Calculated properties

Crystal	Space group	System	Functional	Mean atomic volume [Å³/atom]
Ru5GeSi2	P2/m, No. 10	-3% biaxial strain in the (100) plane	PBE	13
AlGaInP3	Imm2, No. 44	+3% biaxial strain in the (001) plane	PBEsol	22